trigonal Mg₄H₂O₅ (P3̄m1), free-standing 2D crystal, layer number N = 1 | r²SCAN+rVV10 | ionization energy 3.89 eV
(112̄0) rhombohedral Li₄CdP₂ surface (R3̄m), 10.9 Å thin film | HSE06@PBE | ionization energy 4.75 eV
(101) tetragonal Li₂PdH₄ surface (I4/mmm), 3.7 Å thin film | DFT (PBEsol) | ionization energy 5.75 eV
rhombohedral caesium dichloroiodide (CsICl₂) (R3̄m), (112̄0)-oriented surface, 9.0 Å thin film | PBE+D3(BJ) | ionization energy 5.59 eV
(110) zinc-blende boron monoarsenide surface, 10.2 Å thin film | DFT (PBEsol) | ionization energy 5.18 eV
monoclinic lanthanum orthotantalate (LaTaO₄) (C2/c), (010)-oriented surface, 5.7 Å thin film | r2SCAN meta-GGA | ionization energy 7.06 eV
Sn2GeSeTe2 (P3m1), (11-20) surface, 6.5 Å film | DFT (PBE) | ionization energy 4.71 eV
(112̄0) trigonal GaAl₂P₃ surface (P3m1), 5.8 Å thin film | MS2 | ionization energy 5.79 eV